Calculated properties

We ran LAK on neutral antisite In on the Ga sublattice (In(Ga)) in CuAu-ordered InGaSb2 (32-atom cell) and found that its calculated highest occupied to lowest unoccupied eigenvalue gap is 0.089 eV.

When Hf on the Ta site (Hf(Ta)) in M'-YTaO4 (P2/c, monoclinic) (1 in 4) is calculated with MS2, the M_tot per cell is 1 μ_B and the largest local spin magnetic moment μ_spin is 0.253 μ_B.